Q: What does r2SCAN give for N4Si2Zr [P2_1/m, no. 11]?
A: The volume per atom is 12.4 Å³ per atom.

Q: What does SevenNet-l3i5 (machine-learned potential) give for In2GaAlO6 [R3]?
A: The bulk modulus is 182 GPa.